First-principles data

[MACE-MPA-0 (machine-learned potential)] Mn4GaGe3 (R3): lowest q = 0 optical phonon frequency ν_opt (minus sign if imaginary) = 101.2 cm⁻¹